Computed values

GaPtTiSc (space group #99) by GGA-PBEsol (remark: without LO-TO splitting) → top optical phonon 257 cm-1
PbCs2Cl2At2 (space group #139), -2% [110] uniaxial strain by r²SCAN → static permittivity 10.5
AlAgScLi (space group #216) by HSE06 → volume 16.9 Å³/atom
chalcopyrite TlAgSe2 by GGA-PBEsol → lowest optical phonon at the zone centre (negative if imaginary) 26.97 cm⁻¹